SiBiTe3 (space group No. 148) by PET-OMAD-S+D3(BJ) (machine-learned potential) -> lowest zone-center optical phonon frequency (negative if imaginary) 35.38 1/cm
BaMn2C2 (space group No. 139) by SevenNet-0 (machine-learned potential) -> lowest zone-center optical phonon frequency (negative if imaginary) 61.80 1/cm
BZrN2Cl (space group No. 119) by PET-MAD-S 1.6 (machine-learned potential) -> lowest zone-center optical phonon frequency (negative if imaginary) 160.7 1/cm
La4Zn2O (space group No. 139) by MACE-MPA-0 (machine-learned potential) -> lowest zone-center optical phonon frequency (negative if imaginary) 55.87 1/cm